DFT results

formula	system	functional	remark	result
Ga2O3 in the amorphous phase	Ga atom (bonded to 4 O; 2.77 Å from the defect) at interstitial H (charge +1; as a hydroxyl; nearest metals Ga at 2.5 Å, Ga at 2.7 Å, Ga at 2.8 Å, Ga at 2.8 Å and Ga at 2.8 Å)	LAK on r2SCAN geometries	such values missed their lab check; a learned potential made the glass	C_Q (e²qQ/h) of ⁷¹Ga 25.5 MHz
a-Ga-Zn-O (cation ratio Ga:Zn = 5:1)	Ga atom (bonded to 5 O at 1.89 to 2.00 Å), undefected host, quenched structure no. 1	r2SCAN with semicore states	such values missed their lab check; a learned potential made the glass	C_Q (e²qQ/h) of ⁷¹Ga 26.7 MHz
a-InGaZnO4 (low density, 4.75 g/cc)	Ga atom (bonded to 4 O at 1.81 to 1.90 Å) (the lower in coupling of 2 such), undefected host, quenched structure no. 6	r2SCAN	such values missed their lab check; a learned potential made the glass	C_Q (e²qQ/h) of ⁷¹Ga -12.9 MHz; asymmetry parameter η of the electric field gradient tensor 0.84
non-crystalline In–Ga–Zn oxide with [In]:[Ga]:[Zn] = 2:2:1	Ga atom (bonded to 4 O; 3.25 Å from the defect) at interstitial H (charge -1; as a hydroxyl; nearest metals Ga at 2.3 Å, In at 2.4 Å, In at 2.4 Å, Zn at 2.5 Å and Ga at 2.5 Å)	HSE06 on r2SCAN geometries	such values missed their lab check; a learned potential made the glass; it may ionize in a larger cell; metals trap two of the electrons, and in HSE06 such forms are almost never as stable as charge +1	C_Q (e²qQ/h) of ⁷¹Ga -8.1 MHz
non-crystalline In–Ga–Zn oxide with [In]:[Ga]:[Zn] = 3:2:1	Ga atom (bonded to 5 O at 1.85 to 1.98 Å), undefected host, quenched structure no. 1	HSE06 on r2SCAN geometries	such values missed their lab check; a learned potential made the glass	C_Q (e²qQ/h) of ⁷¹Ga -10.6 MHz
amorphous In-Ga oxide (In:Ga = 1:5)	Ga atom (neighbours O at 1.80, 1.83, 1.93 and 1.96 Å; nearest metal Ga at 2.91 Å; 2.04 Å from the defect) at an O vacancy (charge +2; the missing O was bonded to 3 Ga; nearest metals Ga at 2.0 Å, Ga at 2.2 Å, Ga at 2.3 Å, Ga at 3.2 Å and Ga at 3.9 Å)	HSE06 on r2SCAN geometries	such values missed their lab check; a learned potential made the glass	C_Q (e²qQ/h) of ⁷¹Ga 35.7 MHz; asymmetry parameter η of the electric field gradient tensor 0.74
non-crystalline In–Ga–Zn oxide with [In]:[Ga]:[Zn] = 1:3:6	Ga atom (neighbours O at 1.82, 1.84 and 1.86 Å; H at 1.67 Å; nearest metal Zn at 2.96 Å; 1.67 Å from the defect) at an O vacancy holding one H (charge -1; as H on metal; the missing O was bonded to 1 In, 1 Ga and 2 Zn; nearest metals Ga at 1.9 Å, Zn at 2.0 Å, Zn at 2.3 Å, In at 2.9 Å and Zn at 3.5 Å)	LAK on r2SCAN geometries	such values missed their lab check; a learned potential made the glass; it may ionize in a larger cell; metals trap two of the electrons, and in HSE06 such forms are almost never as stable as charge +1	C_Q (e²qQ/h) of ⁷¹Ga 23.7 MHz; asymmetry parameter η of the electric field gradient tensor 0.11
non-crystalline In–Ga–Zn oxide with [In]:[Ga]:[Zn] = 3:1:2	Ga atom (bonded to 4 O and 1 H; to 5 O without the defect; 1.91 Å from the defect) at an O vacancy holding one H (charge -1; as H on metal; the missing O was bonded to 2 In, 1 Ga and 1 Zn; nearest metals Zn at 1.9 Å, Ga at 2.0 Å, In at 2.1 Å, In at 2.4 Å and Ga at 3.4 Å)	HSE06 on r2SCAN geometries	such values missed their lab check; a learned potential made the glass; it may ionize in a larger cell; metals trap two of the electrons, and in HSE06 such forms are almost never as stable as charge +1	C_Q (e²qQ/h) of ⁷¹Ga 10.1 MHz
non-crystalline In–Ga–Zn oxide with [In]:[Ga]:[Zn] = 1:3:2	Ga atom (bonded to 4 O at 1.82 to 1.89 Å) (the highest in coupling of 3 such), undefected host, quenched structure no. 1	r2SCAN with semicore states	such values missed their lab check; a learned potential made the glass	C_Q (e²qQ/h) of ⁷¹Ga 24.4 MHz
amorphous In-Ga oxide (In:Ga = 1:1)	Ga atom (bonded to 4 O at 1.82 to 1.87 Å) (the 2nd highest in coupling of 3 such), defect-free, quenched sample 4	HSE06 on r2SCAN geometries	such values missed their lab check; a learned potential made the glass	C_Q (e²qQ/h) of ⁷¹Ga 16.7 MHz
non-crystalline In–Ga–Zn oxide with [In]:[Ga]:[Zn] = 1:2:1	Ga atom (bonded to 5 O; 3.32 Å from the defect) at interstitial H (charge +1; as a hydroxyl; nearest metals Ga at 2.5 Å, Ga at 2.5 Å, In at 2.6 Å, Ga at 2.9 Å and Ga at 3.3 Å)	LAK on r2SCAN geometries	such values missed their lab check; a learned potential made the glass	C_Q (e²qQ/h) of ⁷¹Ga 8.6 MHz
non-crystalline In–Ga–Zn oxide with [In]:[Ga]:[Zn] = 1:1:2	Ga atom (neighbours O at 1.82, 1.83 and 1.85 Å; H at 1.67 Å; nearest metal Zn at 2.97 Å; 1.67 Å from the defect) at an O vacancy holding one H (charge -1; as H on metal; the missing O was bonded to 1 Ga and 2 Zn; nearest metals Ga at 1.8 Å, Zn at 2.0 Å, Zn at 2.6 Å, Zn at 3.2 Å and Zn at 3.7 Å)	HSE06 on r2SCAN geometries	such values missed their lab check; a learned potential made the glass; it may ionize in a larger cell; metals trap two of the electrons, and in HSE06 such forms are almost never as stable as charge +1; includes a lasting rearrangement of the glass; the sign means little, as η is near 1	C_Q (e²qQ/h) of ⁷¹Ga -12.3 MHz; asymmetry parameter η of the electric field gradient tensor 0.94